Within PET-OMAD-S+D3(BJ) (machine-learned potential), trigonal Hf2As2S in P-3m1, No. 164 (remark: doubtful: it relaxed to a cell whose proportions differ from the given one's by over 8%) is found to have a volume of 19.3 Å³ per atom.